Simulation summary

With a collision-limit estimate on CCSD(T)//PBE0-D3(BJ), we obtain for the gas-phase reaction TiCl(OMe)3 → TiCl(OMe)2 + OMe (remark: not checked against measurements) a log10 of an upper bound on the high-pressure rate constant in s⁻¹ at 200 °C of -24.5, a log10 of an upper bound on the high-pressure rate constant in s⁻¹ at 300 °C of -16.8 and a log10 of an upper bound on the high-pressure rate constant in s⁻¹ at 400 °C of -11.3.
Calculations on an O atom (bonded to 1 Al at 1.81 Å and 4 Hf at 2.06 to 2.71 Å; 2.3 Å from the defect's centre; 0.5 Å into the amorphous HfO2 from the interface) at an O vacancy (charge -1; spin moment 1 μB; 1.7 Å into the amorphous HfO2 from the interface) in a stack of a-HfO2/a-Al2O3 stack with PBEsol ΔSCF on HSE06 geometries (remark: atoms' shifts narrowly missed their lab check; one small model of the interface; includes a wider rearrangement of the stack) yield an initial-state contribution to the O 1s core-level shift relative to the mean line position inside defect-free amorphous HfO2 of 0.30 eV and an O 1s final-state shift, referenced to the mean peak position in the interior of the pristine amorphous HfO2 of 0.06 eV.